In₅N₂Sb₃ [#8]
functional: optPBE-vdW
remark: doubtful: it includes the strain energy of another functional's geometry
enthalpy of formation: 0.18 eV/atom

Au₅CrAs [#123]
functional: WC
remark: not the ground state; doubtful: it includes the strain energy of another functional's geometry
enthalpy of formation: 0.15 eV/atom

CoAlCu₁₀ [#189]
functional: PBEsol
enthalpy of formation: 0.00 eV/atom

AgNCO [Cm]
functional: r2SCAN+D3(BJ)
enthalpy of formation: -0.27 eV/atom

KBiSTe [R3m], R3m order with 50% unlike pairs
functional: LDA
enthalpy of formation: -0.80 eV/atom

AlAuNi₂ [#216]
functional: LDA
enthalpy of formation: -0.30 eV/atom

SnTi₃ [#221]
functional: r2SCAN
enthalpy of formation: -0.30 eV/atom

PdBaSiGe₂ [#107]
functional: r2SCAN
enthalpy of formation: -0.55 eV/atom

Pb2GeS4 [P21/m]
functional: r2SCAN
enthalpy of formation: -0.57 eV/atom

InScTe₂ [#166]
functional: MACE-MPA-0 (machine-learned potential)
enthalpy of formation: -0.88 eV/atom

BaSn [Cmcm]
functional: PBEsol
enthalpy of formation: -0.76 eV/atom

Y2PdMn3Al4 [P-4m2]
functional: AM05
remark: doubtful: it includes the strain energy of another functional's geometry
enthalpy of formation: -0.17 eV/atom